Calculated properties

| crystal | space group | case | functional | remark | substitutional energy [eV] |
|---|---|---|---|---|---|
| Zr2TiVN4 | R3m, rhombohedral | Fe substituting for vanadium (Fe_V), 1 in every 4 substituted | r2SCAN+rVV10 | doubtful: it includes the strain energy of another functional's geometry | 1.22 |
| omega-phase titanium | - | Ag on a lattice site (Ag_Ti) (14-fold site), 1 in every 36 substituted | DFT (PBEsol) | - | 0.44 |
| L10 VIr | P4/mmm | Nb substituting for Ir, 1 in 16 | PET-OMat-S (machine-learned potential) | - | 1.21 |
| Zr3AlN | Cmcm, orthorhombic | Sc substituting for Zr (Sc_Zr) (15-fold site), 1 in every 18 substituted | DFT (PBEsol) | - | 0.13 |
| thortveitite-type indium germanate | C2/m, monoclinic | Pt substituting for Ge (Pt_Ge), 1 in every 6 substituted | hybrid DFT (HSE06) | doubtful: it includes the strain energy of another functional's geometry | 6.43 |
| ordered Ba0.5Ca0.5ZnGa | P-3m1, trigonal | Tl substituting for Ga (Tl_Ga), 1 in every 8 substituted | DFT (r2SCAN) | - | 0.24 |
| Sc2HfIn | P4/mmm, tetragonal | Cd substituting for Sc (Cd_Sc), 1 in every 16 substituted | MACE-MPA-0 (machine-learned potential) | - | 0.48 |
| NbRu2Ni | P4/mmm, tetragonal | Ta substituting for Nb (Ta_Nb), 1 in every 8 substituted | hybrid DFT (HSE06) | doubtful: it includes the strain energy of another functional's geometry | -0.27 |
| Ba3ZrTi2O9 | Amm2, orthorhombic | F substituting for O (F_O) (next to 1 Ti), 1 in every 18 substituted | SevenNet-l3i5 (machine-learned potential) | - | -0.68 |
| Sr2Ga3 | C2/c, monoclinic | Ge substituting for Ga (Ge_Ga) (site 3 of 3), 1 in every 18 substituted | DFT (r2SCAN) | - | -0.59 |
| ZrNiGa | P-62m, hexagonal | Hf substituting for Zr (Hf_Zr), 1 in every 9 substituted | N12 | doubtful: it includes the strain energy of another functional's geometry | 0.07 |
| HfTi3C2N2 | P4mm | Mn substituting for Ti (site 1 of 3), 1 in 12 | SevenNet-0 (machine-learned potential) | - | 3.17 |